Calculated properties

PtSn$_{3}$S$_{2}$Se$_{6}$ in P2/m was studied in optB88-vdW (remark: doubtful: it includes the strain energy of another functional's geometry), where its formation energy from the elements equals -0.36 eV/atom.
ordered Cu$_{2}$Cd$_{0.5}$Hg$_{0.5}$SnSe$_{2}$Te$_{2}$ in Amm2 was studied in PET-OMat-S (machine-learned potential), where its mean atomic volume equals 28.2 Å^3/atom.
intermetallic TiCo$_{6}$Al$_{6}$ in Immm was studied in PBEsol, where its distance from Ti to its farthest first-shell neighbor equals 3.133 Å.
Within r2SCAN, the lanthanum zirconium sulfide La$_{2}$Zr$_{2}$S$_{7}$ in Fd$\bar{3}$m (remark: doubtful) is found to have a hole eff. mass (directional harmonic avg.) of 0.361 m_e.